{"compound": "MnCo5Al4", "space_group": "P4/mmm", "method": "r2SCAN meta-GGA", "L*": 73, "a* coordinate in CIELAB color space": 1, "CIELAB yellow-blue coordinate b*": 0.00, "C*ab": 1}
{"compound": "cubic CuBe", "space_group": "Pm-3m", "method": "r2SCAN meta-GGA", "L*": 98, "a* coordinate in CIELAB color space": -4, "CIELAB yellow-blue coordinate b*": 9, "C*ab": 10}
{"compound": "NiRuGaAl", "space_group": "F-43m", "method": "r2SCAN meta-GGA", "L*": 75, "a* coordinate in CIELAB color space": -2, "CIELAB yellow-blue coordinate b*": 7, "C*ab": 7}
{"compound": "Zr4Al11Si", "space_group": "Pmmm", "method": "r2SCAN meta-GGA", "L*": 81, "a* coordinate in CIELAB color space": -1, "CIELAB yellow-blue coordinate b*": 4, "C*ab": 4}
{"compound": "Zr2Rh2Al", "space_group": "Immm", "method": "r2SCAN meta-GGA", "L*": 74, "a* coordinate in CIELAB color space": 7, "CIELAB yellow-blue coordinate b*": 1, "C*ab": 7}
{"compound": "tetragonal CaMgAu6", "space_group": "P4/mmm", "method": "r2SCAN meta-GGA", "L*": 91, "a* coordinate in CIELAB color space": -3, "CIELAB yellow-blue coordinate b*": 19, "C*ab": 19}
{"compound": "tetragonal TbCuSb2", "space_group": "P4/nmm", "method": "r2SCAN meta-GGA", "L*": 75, "a* coordinate in CIELAB color space": 1, "CIELAB yellow-blue coordinate b*": 1, "C*ab": 2}
{"compound": "orthorhombic Sc2Ni4Al3", "space_group": "Cmce", "method": "r2SCAN meta-GGA", "L*": 79, "a* coordinate in CIELAB color space": 1, "CIELAB yellow-blue coordinate b*": 6, "C*ab": 6}
{"compound": "TiWMn2", "space_group": "P4/mmm", "method": "r2SCAN meta-GGA", "L*": 84, "a* coordinate in CIELAB color space": -2, "CIELAB yellow-blue coordinate b*": 1, "C*ab": 2}
{"compound": "ScHf2Zr4Ti", "space_group": "P4/mmm", "method": "r2SCAN meta-GGA", "L*": 79, "a* coordinate in CIELAB color space": 2, "CIELAB yellow-blue coordinate b*": 4, "C*ab": 5}
{"compound": "tetragonal CaHfPd2", "space_group": "P4/mmm", "method": "r2SCAN meta-GGA", "L*": 76, "a* coordinate in CIELAB color space": 8, "CIELAB yellow-blue coordinate b*": 13, "C*ab": 16}
{"compound": "V12RhGe3", "space_group": "Pmmm", "method": "r2SCAN meta-GGA", "L*": 83, "a* coordinate in CIELAB color space": 0.00, "CIELAB yellow-blue coordinate b*": 4, "C*ab": 4}
{"compound": "BaPt2ZnAl", "space_group": "I-4m2", "method": "r2SCAN meta-GGA", "L*": 79, "a* coordinate in CIELAB color space": 4, "CIELAB yellow-blue coordinate b*": 9, "C*ab": 10}
{"compound": "PtAu2Ga2Sn2", "space_group": "C2/m", "method": "r2SCAN meta-GGA", "L*": 85, "a* coordinate in CIELAB color space": 2, "CIELAB yellow-blue coordinate b*": 0.00, "C*ab": 2}
{"compound": "tetragonal Ca2Pd4CuGa3", "space_group": "P-4m2", "method": "r2SCAN meta-GGA", "L*": 84, "a* coordinate in CIELAB color space": 1, "CIELAB yellow-blue coordinate b*": 10, "C*ab": 10}
{"compound": "tetragonal NbVW", "space_group": "P4/nmm", "method": "r2SCAN meta-GGA", "L*": 82, "a* coordinate in CIELAB color space": 0.00, "CIELAB yellow-blue coordinate b*": 3, "C*ab": 3}
{"compound": "monoclinic Sr3Pd4Al7", "space_group": "C2/m", "method": "r2SCAN meta-GGA", "L*": 78, "a* coordinate in CIELAB color space": 0.00, "CIELAB yellow-blue coordinate b*": 8, "C*ab": 8}
{"compound": "hexagonal Nb4AuSnC2", "space_group": "P-6m2", "method": "r2SCAN meta-GGA", "L*": 75, "a* coordinate in CIELAB color space": 5, "CIELAB yellow-blue coordinate b*": -1, "C*ab": 5}
{"compound": "orthorhombic TaAlGe", "space_group": "Fdd2", "method": "r2SCAN meta-GGA", "L*": 74, "a* coordinate in CIELAB color space": 3, "CIELAB yellow-blue coordinate b*": 4, "C*ab": 5}
{"compound": "tetragonal YCrAl5", "space_group": "P4/mmm", "method": "r2SCAN meta-GGA", "L*": 77, "a* coordinate in CIELAB color space": 2, "CIELAB yellow-blue coordinate b*": -1, "C*ab": 2}
{"compound": "rhombohedral Th2PbC", "space_group": "R-3m", "method": "r2SCAN meta-GGA", "L*": 77, "a* coordinate in CIELAB color space": 1, "CIELAB yellow-blue coordinate b*": 6, "C*ab": 6}
{"compound": "cubic ScRuIrSi", "space_group": "F-43m", "method": "r2SCAN meta-GGA", "L*": 77, "a* coordinate in CIELAB color space": -5, "CIELAB yellow-blue coordinate b*": 10, "C*ab": 11}
{"compound": "tetragonal Sc2Rh4GaAl", "space_group": "P4/mmm", "method": "r2SCAN meta-GGA", "L*": 74, "a* coordinate in CIELAB color space": 11, "CIELAB yellow-blue coordinate b*": 9, "C*ab": 14}
{"compound": "tetragonal Cs2TlAg2Br7", "space_group": "I4/mmm", "method": "r²SCAN+rVV10", "L*": 25, "a* coordinate in CIELAB color space": 32, "CIELAB yellow-blue coordinate b*": 3, "C*ab": 32}